Relaxed structures from a DFT study of NbAl3 (I4/mmm); D022 structure, in tension along [100]

They can include metastable forms, forms that only their symmetry keeps from distorting, and reference structures, such as a clean host or a free molecule. Many lattices were held, and may come from another functional.

The crystal (NbAl3), relaxed in r2SCAN with its tensile strain held at 1% and its other strains free:
{"group": "Immm", "cell": {"a": 3.819, "b": 3.87, "c": 8.563}, "sites": [["Al", "2c", 0, 0, 0.5], ["Al", "4j", 0, 0.5, 0.2502], ["Nb", "2a", 0, 0, 0]]}

The crystal (NbAl3), relaxed in r2SCAN with its tensile strain held at 2.5% and its other strains free:
{"group": "Immm", "cell": {"a": 3.799, "b": 3.928, "c": 8.552}, "sites": [["Al", "2c", 0, 0, 0.5], ["Al", "4j", 0, 0.5, 0.2505], ["Nb", "2a", 0, 0, 0]]}

The crystal (NbAl3), relaxed in r2SCAN with its tensile strain held at 5% and its other strains free:
{"group": "Immm", "cell": {"a": 3.769, "b": 4.024, "c": 8.538}, "sites": [["Al", "2c", 0, 0, 0.5], ["Al", "4j", 0, 0.5, 0.2511], ["Nb", "2a", 0, 0, 0]]}

The crystal (NbAl3), relaxed in r2SCAN with its tensile strain held at 7.5% and its other strains free:
{"group": "Immm", "cell": {"a": 3.741, "b": 4.12, "c": 8.532}, "sites": [["Al", "2c", 0, 0, 0.5], ["Al", "4j", 0, 0.5, 0.2517], ["Nb", "2a", 0, 0, 0]]}

The crystal (NbAl3), relaxed in r2SCAN with its tensile strain held at 10% and its other strains free:
{"group": "Immm", "cell": {"a": 3.711, "b": 4.215, "c": 8.531}, "sites": [["Al", "2c", 0, 0, 0.5], ["Al", "4j", 0, 0.5, 0.2524], ["Nb", "2a", 0, 0, 0]]}

The crystal (NbAl3), relaxed in r2SCAN with its tensile strain held at 12.5% and its other strains free:
{"group": "Immm", "cell": {"a": 3.678, "b": 4.311, "c": 8.541}, "sites": [["Al", "2c", 0, 0, 0.5], ["Al", "4j", 0, 0.5, 0.2531], ["Nb", "2a", 0, 0, 0]]}

The crystal (NbAl3), relaxed in r2SCAN with its tensile strain held at 15% and its other strains free:
{"group": "Immm", "cell": {"a": 3.627, "b": 4.407, "c": 8.57}, "sites": [["Al", "2c", 0, 0, 0.5], ["Al", "4j", 0, 0.5, 0.2537], ["Nb", "2a", 0, 0, 0]]}

The crystal (NbAl3), relaxed in r2SCAN with its tensile strain held at 17.5% and its other strains free:
{"group": "Immm", "cell": {"a": 3.482, "b": 4.503, "c": 8.698}, "sites": [["Al", "2c", 0, 0, 0.5], ["Al", "4j", 0, 0.5, 0.2527], ["Nb", "2a", 0, 0, 0]]}

The crystal (NbAl3), relaxed in r2SCAN with its tensile strain held at 16.88% and its other strains free:
{"group": "Immm", "cell": {"a": 3.551, "b": 4.479, "c": 8.633}, "sites": [["Al", "2c", 0, 0, 0.5], ["Al", "4j", 0, 0.5, 0.2534], ["Nb", "2a", 0, 0, 0]]}

The crystal (NbAl3), relaxed in r2SCAN with its tensile strain held at 15.68% and its other strains free:
{"group": "Immm", "cell": {"a": 3.603, "b": 4.433, "c": 8.59}, "sites": [["Al", "2c", 0, 0, 0.5], ["Al", "4j", 0, 0.5, 0.2536], ["Nb", "2a", 0, 0, 0]]}

The crystal (NbAl3), relaxed in r2SCAN with its tensile strain held at 16.25% and its other strains free:
{"group": "Immm", "cell": {"a": 3.581, "b": 4.455, "c": 8.609}, "sites": [["Al", "2c", 0, 0, 0.5], ["Al", "4j", 0, 0.5, 0.2536], ["Nb", "2a", 0, 0, 0]]}

The crystal (NbAl3), relaxed in PBEsol with its tensile strain held at 1% and its other strains free:
{"group": "Immm", "cell": {"a": 3.811, "b": 3.863, "c": 8.562}, "sites": [["Al", "2a", 0, 0, 0], ["Al", "4j", 0, 0.5, 0.2498], ["Nb", "2c", 0, 0, 0.5]]}

The crystal (NbAl3), relaxed in PBEsol with its tensile strain held at 2.5% and its other strains free:
{"group": "Immm", "cell": {"a": 3.791, "b": 3.921, "c": 8.551}, "sites": [["Al", "2a", 0, 0, 0], ["Al", "4j", 0, 0.5, 0.2494], ["Nb", "2c", 0, 0, 0.5]]}

The crystal (NbAl3), relaxed in PBEsol with its tensile strain held at 5% and its other strains free:
{"group": "Immm", "cell": {"a": 3.76, "b": 4.016, "c": 8.539}, "sites": [["Al", "2a", 0, 0, 0], ["Al", "4j", 0, 0.5, 0.2488], ["Nb", "2c", 0, 0, 0.5]]}

The crystal (NbAl3), relaxed in PBEsol with its tensile strain held at 7.5% and its other strains free:
{"group": "Immm", "cell": {"a": 3.73, "b": 4.112, "c": 8.533}, "sites": [["Al", "2a", 0, 0, 0], ["Al", "4j", 0, 0.5, 0.2481], ["Nb", "2c", 0, 0, 0.5]]}

The crystal (NbAl3), relaxed in PBEsol with its tensile strain held at 10% and its other strains free:
{"group": "Immm", "cell": {"a": 3.698, "b": 4.208, "c": 8.535}, "sites": [["Al", "2a", 0, 0, 0], ["Al", "4j", 0, 0.5, 0.2474], ["Nb", "2c", 0, 0, 0.5]]}

The crystal (NbAl3), relaxed in PBEsol with its tensile strain held at 12.5% and its other strains free:
{"group": "Immm", "cell": {"a": 3.655, "b": 4.303, "c": 8.552}, "sites": [["Al", "2a", 0, 0, 0], ["Al", "4j", 0, 0.5, 0.2468], ["Nb", "2c", 0, 0, 0.5]]}

The crystal (NbAl3), relaxed in PBEsol with its tensile strain held at 13.75% and its other strains free:
{"group": "Immm", "cell": {"a": 3.621, "b": 4.351, "c": 8.575}, "sites": [["Al", "2a", 0, 0, 0], ["Al", "4j", 0, 0.5, 0.2467], ["Nb", "2c", 0, 0, 0.5]]}

The crystal (NbAl3), relaxed in PBEsol with its tensile strain held at 17.5% and its other strains free:
{"group": "Immm", "cell": {"a": 3.18, "b": 4.495, "c": 9.032}, "sites": [["Al", "2a", 0, 0, 0], ["Al", "4j", 0, 0.5, 0.2497], ["Nb", "2c", 0, 0, 0.5]]}

The crystal (NbAl3), relaxed in PBEsol with its tensile strain held at 16.25% and its other strains free:
{"group": "Immm", "cell": {"a": 3.519, "b": 4.447, "c": 8.653}, "sites": [["Al", "2a", 0, 0, 0], ["Al", "4j", 0, 0.5, 0.2472], ["Nb", "2c", 0, 0, 0.5]]}

The crystal (NbAl3), relaxed in PBEsol with its tensile strain held at 15.62% and its other strains free:
{"group": "Immm", "cell": {"a": 3.556, "b": 4.423, "c": 8.62}, "sites": [["Al", "2a", 0, 0, 0], ["Al", "4j", 0, 0.5, 0.247], ["Nb", "2c", 0, 0, 0.5]]}

The crystal (NbAl3), relaxed in PBEsol with its tensile strain held at 14.46% and its other strains free:
{"group": "Immm", "cell": {"a": 3.601, "b": 4.378, "c": 8.587}, "sites": [["Al", "2a", 0, 0, 0], ["Al", "4j", 0, 0.5, 0.2468], ["Nb", "2c", 0, 0, 0.5]]}

The crystal (NbAl3), relaxed in PBEsol with its tensile strain held at 15% and its other strains free:
{"group": "Immm", "cell": {"a": 3.582, "b": 4.399, "c": 8.602}, "sites": [["Al", "2a", 0, 0, 0], ["Al", "4j", 0, 0.5, 0.2468], ["Nb", "2c", 0, 0, 0.5]]}

The crystal (NbAl3), relaxed in RPBE with its tensile strain held at 1% and its other strains free:
{"group": "Immm", "cell": {"a": 3.861, "b": 3.913, "c": 8.669}, "sites": [["Al", "2c", 0, 0, 0.5], ["Al", "4j", 0, 0.5, 0.2502], ["Nb", "2a", 0, 0, 0]]}

The crystal (NbAl3), relaxed in RPBE with its tensile strain held at 2.5% and its other strains free:
{"group": "Immm", "cell": {"a": 3.841, "b": 3.971, "c": 8.659}, "sites": [["Al", "2c", 0, 0, 0.5], ["Al", "4j", 0, 0.5, 0.2505], ["Nb", "2a", 0, 0, 0]]}

The crystal (NbAl3), relaxed in RPBE with its tensile strain held at 5% and its other strains free:
{"group": "Immm", "cell": {"a": 3.81, "b": 4.068, "c": 8.648}, "sites": [["Al", "2c", 0, 0, 0.5], ["Al", "4j", 0, 0.5, 0.2512], ["Nb", "2a", 0, 0, 0]]}

The crystal (NbAl3), relaxed in RPBE with its tensile strain held at 7.5% and its other strains free:
{"group": "Immm", "cell": {"a": 3.781, "b": 4.165, "c": 8.642}, "sites": [["Al", "2c", 0, 0, 0.5], ["Al", "4j", 0, 0.5, 0.2518], ["Nb", "2a", 0, 0, 0]]}

The crystal (NbAl3), relaxed in RPBE with its tensile strain held at 10% and its other strains free:
{"group": "Immm", "cell": {"a": 3.75, "b": 4.262, "c": 8.642}, "sites": [["Al", "2c", 0, 0, 0.5], ["Al", "4j", 0, 0.5, 0.2525], ["Nb", "2a", 0, 0, 0]]}

The crystal (NbAl3), relaxed in RPBE with its tensile strain held at 12.5% and its other strains free:
{"group": "Immm", "cell": {"a": 3.708, "b": 4.359, "c": 8.659}, "sites": [["Al", "2c", 0, 0, 0.5], ["Al", "4j", 0, 0.5, 0.2531], ["Nb", "2a", 0, 0, 0]]}

The crystal (NbAl3), relaxed in RPBE with its tensile strain held at 13.75% and its other strains free:
{"group": "Immm", "cell": {"a": 3.676, "b": 4.407, "c": 8.681}, "sites": [["Al", "2c", 0, 0, 0.5], ["Al", "4j", 0, 0.5, 0.2532], ["Nb", "2a", 0, 0, 0]]}

The crystal (NbAl3), relaxed in RPBE with its tensile strain held at 17.5% and its other strains free:
{"group": "Immm", "cell": {"a": 3.218, "b": 4.552, "c": 9.152}, "sites": [["Al", "2c", 0, 0, 0.5], ["Al", "4j", 0, 0.5, 0.2501], ["Nb", "2a", 0, 0, 0]]}

The crystal (NbAl3), relaxed in RPBE with its tensile strain held at 16.25% and its other strains free:
{"group": "Immm", "cell": {"a": 3.579, "b": 4.504, "c": 8.755}, "sites": [["Al", "2c", 0, 0, 0.5], ["Al", "4j", 0, 0.5, 0.2528], ["Nb", "2a", 0, 0, 0]]}

The crystal (NbAl3), relaxed in RPBE with its tensile strain held at 15.62% and its other strains free:
{"group": "Immm", "cell": {"a": 3.615, "b": 4.48, "c": 8.724}, "sites": [["Al", "2c", 0, 0, 0.5], ["Al", "4j", 0, 0.5, 0.2531], ["Nb", "2a", 0, 0, 0]]}

The crystal (NbAl3), relaxed in RPBE with its tensile strain held at 15% and its other strains free:
{"group": "Immm", "cell": {"a": 3.64, "b": 4.456, "c": 8.704}, "sites": [["Al", "2c", 0, 0, 0.5], ["Al", "4j", 0, 0.5, 0.2532], ["Nb", "2a", 0, 0, 0]]}

The crystal (NbAl3), relaxed in RPBE with its tensile strain held at 14.55% and its other strains free:
{"group": "Immm", "cell": {"a": 3.656, "b": 4.438, "c": 8.693}, "sites": [["Al", "2c", 0, 0, 0.5], ["Al", "4j", 0, 0.5, 0.2533], ["Nb", "2a", 0, 0, 0]]}
